Simulation summary

With PBEsol, we obtain for a neutral Sb vacancy in Pd7InSb2 (I4/mmm) (30-atom cell) a density of states within about 0.4 eV of the Fermi energy of 0.419 states/eV per atom.
Calculations on orthorhombic Ru3Co3Ge2Si4 (Amm2) with HISS yield a density of states within about 0.4 eV of the Fermi energy of 0.199 states/eV per atom, a spin polarization ratio near the Fermi energy of 31.31 % and a max. atomic spin moment ms of 1.494 μB.
Calculations on P on the C site (site 4 of 4) in rhombohedral Ta4V3C7 (R-3m) (x_P = 4.76%) with r²SCAN yield a density of states within about 0.4 eV of the Fermi energy of 0.451 states/eV per atom.
With r²SCAN, we obtain for a neutral Ni monovacancy (site 2 of 2) in hexagonal Ni6InSn (P-6m2) (24-atom supercell) a density of states within about 0.4 eV of the Fermi energy of 1.028 states/eV per atom.
Calculations on a neutral N monovacancy in monoclinic Zr6C3N2 (C2/m) (33-atom supercell) with HSE06 yield a density of states within about 0.4 eV of the Fermi energy of 0.250 states/eV per atom.
Calculations on In substituting for Mg (next to 8 Mg and 4 Sc) in Mg5Sc4 (I4/mmm) (20% In) with OFR2 yield a density of states within about 0.4 eV of the Fermi energy of 0.880 states/eV per atom.
With r²SCAN, we obtain for Se on the P site (next to 2 Al and 2 In) in monoclinic In2Al4N3P3 (Cm) (x_Se = 8.33%) a density of states within about 0.4 eV of the Fermi energy of 0.069 states/eV per atom.
With LDA, we obtain for La3PbC (Pm-3m) a density of states within about 0.4 eV of the Fermi energy of 0.536 states/eV per atom.
With HSE06, we obtain for a neutral N-on-C antisite (next to 6 Hf) in Hf3TiC2N2 (P4/mmm) (32-atom cell) a density of states within about 0.4 eV of the Fermi energy of 0.246 states/eV per atom.
Calculations on Cu on the Ir site in trigonal Sc3Ir3Ge2Si (P31m) (1 of 9 replaced) with PBEsol yield a density of states within about 0.4 eV of the Fermi energy of 0.386 states/eV per atom.
With PBEsol, we obtain for Al on the Pt site (next to 8 Ag and 4 Pt) in monoclinic Pt5Ag6 (Cm) (1 of 15 replaced) a density of states within about 0.4 eV of the Fermi energy of 0.505 states/eV per atom.
Calculations on tetragonal Ru2Rh3CoAl6 (I4/mmm) with PBEsol (remark: doubtful) yield a density of states within about 0.4 eV of the Fermi energy of 0.299 states/eV per atom.
With GAM, we obtain for monoclinic Ca2ZrSnP2N2 (P2/m) a density of states within about 0.4 eV of the Fermi energy of 0.232 states/eV per atom.
With rVV10, we obtain for a neutral Sn monovacancy (next to 3 S and 3 Se) in triclinic TaSn2S4Se2 (P1) (36-atom supercell) a density of states within about 0.4 eV of the Fermi energy of 0.228 states/eV per atom.
Calculations on a neutral O monovacancy (5-fold site) in rhombohedral K3Mn2O8 (R-3m) (26-atom supercell) with HSE06 yield a density of states within about 0.4 eV of the Fermi energy of 0.119 states/eV per atom, a spin polarization ratio near the Fermi energy of 100 %, a M_tot per cell of 4 μB and a max. atomic spin moment ms of 1.480 μB.
With PBEsol, we obtain for Sc on the Y site in tetragonal Mg3YPd4 (P4/mmm) (1 of 4 replaced) a density of states within about 0.4 eV of the Fermi energy of 0.402 states/eV per atom.
Calculations on Zr substituting for V in 1T-VSe2 (P-3m1) (1 in 9) with LDA (remark: not the ground state; doubtful) yield a density of states within about 0.4 eV of the Fermi energy of 0.673 states/eV per atom.
Calculations on a neutral In monovacancy in orthorhombic CaCu2In (Pmma) (32-atom supercell) with PBEsol yield a density of states within about 0.4 eV of the Fermi energy of 0.444 states/eV per atom.
Calculations on A15 Nb3Au with vdW-DF-cx yield a density of states within about 0.4 eV of the Fermi energy of 1.180 states/eV per atom.
Calculations on In on the Al site in rhombohedral La2PtAl3 (R-3m) (1 of 12 replaced) with PBEsol yield a density of states within about 0.4 eV of the Fermi energy of 0.595 states/eV per atom.
With PBEsol, we obtain for Se substituting for Ir in IrO2 (P42/mnm) (25% Se) a density of states within about 0.4 eV of the Fermi energy of 0.456 states/eV per atom.
Calculations on Sc2AgZn (Pmma) with r²SCAN yield a density of states within about 0.4 eV of the Fermi energy of 0.765 states/eV per atom.
With PBEsol, we obtain for Pb on the In site in tetragonal Ti3Ir4In (P4/mmm) (1 of 4 replaced) a density of states within about 0.4 eV of the Fermi energy of 0.685 states/eV per atom.
With PBEsol, we obtain for a neutral Al monovacancy in cubic Ni3CuAl4 (Im-3m) (32-atom supercell) a density of states within about 0.4 eV of the Fermi energy of 0.386 states/eV per atom.
Calculations on Ta substituting for V in VRh3 (Pm-3m) (1 in 8) with r²SCAN yield a density of states within about 0.4 eV of the Fermi energy of 0.656 states/eV per atom.
With r²SCAN, we obtain for neutral antisite Ge on the Sn sublattice (site 1 of 4) in trigonal Sn4Ge11Si (P3m1) (48-atom supercell) a density of states within about 0.4 eV of the Fermi energy of 0.129 states/eV per atom.
With r²SCAN, we obtain for Mn on the Ir site in NiAs-type IrSn (P63/mmc) (x_Mn = 5.56%) a density of states within about 0.4 eV of the Fermi energy of 0.421 states/eV per atom, a spin polarization ratio near the Fermi energy of -5.62 %, a M_tot per cell of 4.056 μB and a max. atomic spin moment ms of 4.048 μB.
With r²SCAN, we obtain for neutral antisite C on the Si sublattice (next to 3 C and 1 Ge) in monoclinic Si4C3Ge (Pm) (32-atom supercell) (remark: doubtful: a reported test of magnetic order or of stability may not show what is said of it) a density of states within about 0.4 eV of the Fermi energy of 0.064 states/eV per atom.
With LDA, we obtain for tetragonal Sc4CSeS2 (I4/mmm) a density of states within about 0.4 eV of the Fermi energy of 0.337 states/eV per atom.
With HSE06, we obtain for a neutral Ba monovacancy in tetragonal BaAgGa3 (I4mm) (25-atom supercell) a density of states within about 0.4 eV of the Fermi energy of 0.377 states/eV per atom.
With AM05, we obtain for Ta2AlRh5 (Fmm2) (close pair) a density of states within about 0.4 eV of the Fermi energy of 0.397 states/eV per atom.
With HSE06, we obtain for Pd2CoNi3Sn8 (P1) a density of states within about 0.4 eV of the Fermi energy of 0.351 states/eV per atom and a ΔE_mix vs. C2/m PdNi2Sn4 and C2/m PdCo2Sn4 of 0.507 meV/atom.